{"compound": "clean Ta(110)", "system": "surface Ta atom (bonded to 10 Ta, and to Si and I of the adsorbate; 0.1 Å above the adsorbate-free surface's top heavy atom) beside reacted SiH2I2 (split into SiH (on Ta), H (on Ta) and 2 × I (on Ta)), surface concentration Γ = 0.81 nm⁻²", "method": "RPBE ΔSCF on r²SCAN+rVV10 geometries", "remark": "its lab check passed, but had no case like this; other products may be lower", "binding energy of the Ta 4f7/2 photoemission line (zero at the Fermi level, calibrated using one measured line) [eV]": 22.15, "Ta 4f7/2 core-level shift with respect to the substrate line [eV]": 0.59}